ferroelectric orthorhombic hafnium oxide, interstitial H complexed with a Sr-on-Hf substitution (H_i–Sr_Hf), charge 0, spin 1/2, about C1 symmetry, nucleus: Hf with 7 O at 2.01 to 2.27 Å, 3.99 Å from the atom with the most spin; r2SCAN on HSE06 geometries (remark: this charge is never the stable one; the electron may be partly the host's own; the isotropic part lacks core polarization); isotropic hyperfine coupling constant of ¹⁷⁷Hf: 18.1 MHz; ¹⁷⁷Hf anisotropic hyperfine parameter b (A∥ = a + 2b): 4.96 MHz